Calculated properties

Within DFT (PBEsol), chalcopyrite NaPN2 (space group No. 122) (-2.4% equibiaxial strain in (001)) is found to have a me* of 0.72 m₀.

Within DFT-LDA, monoclinic InGaO3 (at 10 GPa) is found to have a me* of 0.21 m₀.